HSE gives the (110) surface of AuAgCuIn3 (C2/m) (14.1 Å film) a calculated E$_{g}$ of 0.00 eV.
GW (G0W0@r2SCAN) gives CaGa2SiN4 (I-42m) a calculated E$_{g}$ of 3.24 eV.
HISS gives the (10-10) surface of TiNiSi (P-62m) (10.5 Å film) a calculated E$_{g}$ of 0.00 eV.
GGA-PBEsol predicts that Sr$_{6}$TiO$_{8}$ (Fm$\bar{3}$m) has a calculated E$_{g}$ of 3.29 eV.
HSE predicts that a (10-11) film of SrZn2 (about 14 Å thick, with Eu for the outermost Sr) has a calculated E$_{g}$ of 0.00 eV.
GGA-PBEsol predicts that TlTaF$_{6}$(001) surface (Fm$\bar{3}$m) (film thickness 9.4 Å) has a calculated E$_{g}$ of 5.47 eV.
rVV10 gives ZrPtSSe$_{3}$ (Pm) (remark: doubtful: the gap is so narrow that the bands may be crossed or inverted) a calculated E$_{g}$ of 0.07 eV.
HSE predicts that the (100) surface of AuIn8 (I4/mmm) (4.9 Å film) has a calculated E$_{g}$ of 0.00 eV.
HSE06+D3(BJ) predicts that Ti$_{2}$NbTe$_{6}$ (C2/m) has a calculated E$_{g}$ of 0.00 eV.
r²SCAN gives the (010) surface of LuSeO3F (P21/m) (3.4 Å film) a calculated E$_{g}$ of 4.37 eV.
HISS predicts that CaAuBi2 (P4/nmm) has a calculated E$_{g}$ of 0.00 eV.
HSEsol gives the (110) surface of Cu2CdSiS2Te2 (Fmm2) (14.4 Å film) a calculated E$_{g}$ of 1.53 eV.